{"formula": "Cd4MgS5", "sg": "No. 160", "case": "-1.2% biaxial strain in the (11-20) plane", "xc": "mBJ", "calculated band gap [eV]": 2.78}
{"formula": "Ag5Pd", "sg": "R32", "xc": "SevenNet-l3i5 (machine-learned potential)", "remark": "without LO-TO splitting", "highest-frequency Γ mode without LO–TO splitting [1/cm]": 161}
{"formula": "NbTa2C3", "sg": "No. 71", "xc": "DFT-PBEsol", "electronic DOS in a window of about ±0.2 eV centered on the Fermi energy [states/eV per atom]": 0.313, "GH [GPa]": 224.0, "Young's modulus E in the Hill approximation [GPa]": 549.9, "direction-averaged Drude plasma frequency [eV]": 7.409, "mean ρ0 × λ over crystal directions [10⁻¹⁶ Ω m²]": 7.936, "polycrystalline Poisson's ratio ν (Hill average)": 0.228}
{"formula": "Ba2CdWO6", "sg": "I4/m", "xc": "LAK", "remark": "doubtful: it includes the strain energy of another functional's geometry", "E_f [eV atom⁻¹]": -2.71}
{"formula": "Be4Se3O", "sg": "No. 215", "xc": "r2SCAN+D4", "E_f [eV atom⁻¹]": -1.19}
{"formula": "Ti2CuAl", "sg": "P4/mmm", "xc": "DFT-r2SCAN", "electronic DOS in a window of about ±0.2 eV centered on the Fermi energy [states/eV per atom]": 1.148, "average electron speed at the Fermi level [10⁵ m/s]": 3.013, "direction-averaged Drude plasma frequency [eV]": 5.066, "unscreened plasma energy in the basal plane [eV]": 5.673, "ωp ∥ c [eV]": 3.551, "mean ρ0 × λ over crystal directions [10⁻¹⁶ Ω m²]": 7.260}
{"formula": "LiFeCl6", "sg": "P-1", "case": "on the lattice of LiRuCl6", "xc": "PBEsol+DMFT", "calculated band gap [eV]": 1.14}
{"formula": "GaPt6Mg", "sg": "No. 123", "xc": "DFT-r2SCAN", "ρ [g/cc]": 17.46, "avg. NN distance rNN [Å]": 2.759, "unit cell dimension a [Å]": 3.920, "c lattice constant [Å]": 7.829, "mean bond length between the Ga site and its 12 nearest neighbours [Å]": 2.760}
{"formula": "PdLa2Si3", "sg": "No. 25", "xc": "DFT-r2SCAN", "remark": "without LO-TO splitting", "highest-frequency Γ mode without LO–TO splitting [1/cm]": 397}
{"formula": "Cd3ZnSe3Te", "sg": "Cm", "case": "at 4.5 GPa", "xc": "DFT (LDA)", "calculated smallest direct gap [eV]": 0.338}
{"formula": "Ga4Ge4Te3S", "sg": "Pm", "xc": "rVV10", "V/N [Å3/atom]": 27.8}
{"formula": "Pt3Ta2", "sg": "No. 139", "xc": "DFT-HSE06", "remark": "without LO-TO splitting", "highest-frequency Γ mode without LO–TO splitting [1/cm]": 187}